{"formula": "elementary step SiH₃SiH₂* → SiH₃* + SiH₂* on the Co/Si termination of CoSi(100) in the presence of 12.8 preadsorbed Si atoms/nm²", "case": "cell cross-section 1.17 nm^2", "xc": "optB88-vdW//rev-vdW-DF2", "remark": "not checked against measurements", "reaction energy (each species adsorbed separately) [eV]": -0.20}
{"formula": "decomposition of the PH adsorbate to H and P adatoms on silicon-terminated NiSi₂(111)", "xc": "rev-vdW-DF2", "remark": "not checked against measurements", "reaction energy (each species adsorbed separately) [eV]": -0.51}
{"formula": "the reaction Al(CH3)2Cl* + RhCl(PF3)2* → Al(CH3)2Cl2* + Rh(PF3)2* on Al/Rh-terminated RhAl(110)", "xc": "rev-vdW-DF2", "remark": "this method puts whole depositions too far uphill", "reaction energy (each species adsorbed separately) [eV]": -0.42}
{"formula": "reaction Rh(cod)* → Rh* + cod* on Rh(211)", "case": "cod: 1,5-cyclooctadiene", "xc": "r2SCAN+rVV10//rev-vdW-DF2", "remark": "this method puts whole depositions too far uphill; the slab's lower magnetic state isn't used", "reaction energy (each species adsorbed separately) [eV]": 0.16}